compound  symmetry  case  functional  result
MnNi5In4  P4/mmm  -  PBEsol+DMFT  long-time d-shell moment in the paramagnet (maximum over sites) 3.525 Bohr magnetons; largest instantaneous d-shell magnetic moment 3.676 Bohr magnetons
HNiSe2  Pmn21  -  PBEsol+DMFT  long-time d-shell moment in the paramagnet (maximum over sites) 0.076 Bohr magnetons; largest instantaneous d-shell magnetic moment 1.018 Bohr magnetons; mass enhancement factor 1.165
NbPt3  Pm-3m, cubic  -  PBEsol+DMFT  long-time d-shell moment in the paramagnet (maximum over sites) 0.375 Bohr magnetons; largest instantaneous d-shell magnetic moment 1.744 Bohr magnetons; mass enhancement factor 1.171
HfN4VZr2  Cm, monoclinic  uniaxial strain ε = +1.5% along [100]  PBEsol+DMFT  long-time d-shell moment in the paramagnet (maximum over sites) 2.019 Bohr magnetons; largest instantaneous d-shell magnetic moment 2.470 Bohr magnetons
Ti4Mn3Pd  P4/mmm  -0.8% uniaxial strain along [110]  PBEsol+DMFT  long-time d-shell moment in the paramagnet (maximum over sites) 0.650 Bohr magnetons; largest instantaneous d-shell magnetic moment 2.079 Bohr magnetons; mass enhancement factor 1.447
ScRhSnAl4  P4/mmm  -  PBEsol+DMFT  long-time d-shell moment in the paramagnet (maximum over sites) 0.015 Bohr magnetons; largest instantaneous d-shell magnetic moment 1.093 Bohr magnetons; mass enhancement factor 1.009
HgCoC4N4Se4  I-4  +1.6% biaxial strain in the (001) plane, other dimensions held  PBEsol+DMFT  long-time d-shell moment in the paramagnet (maximum over sites) 2.789 Bohr magnetons; largest instantaneous d-shell magnetic moment 2.840 Bohr magnetons
FePt4PdSb  P4/mmm  -  PBEsol+DMFT  long-time d-shell moment in the paramagnet (maximum over sites) 2.988 Bohr magnetons; largest instantaneous d-shell magnetic moment 3.105 Bohr magnetons